Compound; Case; Theory; Remark; Tail tilt angle θ from the surface normal [deg]
pristine (1̄11) facet of monoclinic-phase ZrO₂; ordered monolayer of the alcohol C8H18O (R-OH → RO* + H*, R = octyl, H* on a surface anion), 2.25 molecules per nm², 1 per cell; rev-vdW-DF2; "this kind of calculation missed its lab check; such tilts were far too large"; 75
bare Ta(110) substrate; ordered monolayer of the alcohol C12H26O (R-OH → RO* + ½ H2, R = dodecyl), 4.35 molecules per nm², 1 per cell; rev-vdW-DF2; "this kind of calculation missed its lab check; such tilts were far too large"; 37
pristine MgO(100); ordered monolayer of the sulfonic acid C4H10O3S (R-SO3H → RSO3* + H*, R = butyl, H* on a surface anion), 3.79 molecules per nm², 1 per cell; rev-vdW-DF2; "this kind of calculation missed its lab check; such tilts were far too large"; 46
bare Re(0001) substrate; ordered monolayer of the carboxylic acid C9H18O2 (R-COOH → RCOO* + ½ H2, R = octyl), 3.81 molecules per nm², 1 per cell; rev-vdW-DF2; "this kind of calculation missed its lab check; such tilts were far too large"; 51
bare Ag(111) substrate; ordered monolayer of the alcohol C10H5F17O (R-OH → RO* + ½ H2, R = 1H,1H,2H,2H-perfluorodecyl), 2.32 molecules per nm², 1 per cell; rev-vdW-DF2; "this kind of calculation missed its lab check; such tilts were far too large"; 58
bare rutile GeO2(110); ordered monolayer of the thiol C8H18S (R-SH → RS* + H*, R = octyl, H* on a surface anion), 2.8 molecules per nm², 1 per cell; rev-vdW-DF2; "this kind of calculation missed its lab check; sensitive to the slab's thickness; such tilts were far too large"; 58
4H-SiC(0001), with one OH on each top Si atom; ordered monolayer of the aminosilane C12H29NSi (O-H* + R-SiMe2(NMe2) → O-SiMe2R* + HNMe2, R = octyl), 2.04 molecules per nm², 1 per cell; rev-vdW-DF2; "this kind of calculation missed its lab check; on the hexagonally stacked one of this polytype's two terraces; such tilts were far too large"; 62
bare tetragonal SrTiO3(001), TiO2-ended; ordered monolayer of the phosphonic acid C8H19O3P (R-PO(OH)2 → RPO3H* + H*, R = octyl, H* on a surface anion), 3.3 molecules per nm², 1 per cell; rev-vdW-DF2; "this kind of calculation missed its lab check; such tilts were far too large"; 56